Calculated properties

DFT (LDA) predicts that a two-dimensional (2D) nanosheet of 1T-TiTe₂ (2 ML) has a density of states within about 0.2 eV of the Fermi level of 0.464 states/eV per atom.
DFT-PBE predicts that a thin (111)-oriented layer of LuH₂ (~14 Å thick) has a work function of 2.98 eV.